Calculated properties

Formula; Symmetry; Case; Functional; Remark; Result
monoclinic HfO2; P2_1/c, #14; Ba at the Hf position paired with W at the Hf position, charge +1, spin 1/2, about C1 symmetry, nucleus: Ba with 8 O at 2.41 to 3.27 Å, part of the defect, 4.43 Å from the atom with the most spin; DD-PBE0 on HSE06 geometries; "a lower, rearranged state exists; the isotropic part lacks core polarization"; "isotropic ¹³⁷Ba hyperfine coupling a 80.2 MHz; anisotropic ¹³⁷Ba hyperfine parameter b (A∥ = a + 2b) 26.6 MHz"
AlN; -; Ge at the Al position paired with Zr at the Al position, charge -1, spin 1/2, about Cs symmetry, nucleus: Al with 4 N at 1.85 to 1.90 Å, 3.34 Å from the atom with the most spin, mean of 2 alike; PBEsol on HSE06 geometries; -; "²⁷Al nuclear quadrupole coupling constant (NQCC) -2.24 MHz; N↑ − N↓ in the atom's Voronoi cell 0.007 electrons"
cubic AlMo3; Pm-3n, #223; He trapped at a vacancy of Mo; PBEsol on rescaled r2SCAN geometries; not checked against measurements; "base-10 logarithm of the number of vacancies per host atom needed to bind half of the helium atoms at 100 °C -46.9; base-10 logarithm of the number of vacancies per host atom needed to bind half of the helium atoms at 400 °C -26.1; base-10 logarithm of the number of vacancies per host atom needed to bind half of the helium atoms at 800 °C -16.4"
(101) surface of α-cristobalite SiO2 with 4.9 Q³ silanols/nm²; -; band of the wag of CH2 bonded to C and N (2 modes per cell) at the reacting site after the step O-H* + SiMe3(NC4H8) → O-SiMe2(NC4H8)* + CH4, cell area 1.6 nm²; PBEsol; "such values missed their lab check in r2SCAN+rVV10; the product may have lower forms"; harmonic freq. (intensity-weighted avg.) 1307 cm^-1